Computed values

crystal, symmetry, case, method, mean surface energy [J/m²], mean tensile surface stress averaged over directions [N/m]
Heusler YAu2In(111) surface, Fm-3m, "In-terminated, with Au beneath and, on the other side, Au-terminated, with Y beneath", DFT (r2SCAN), 1.07, 1.5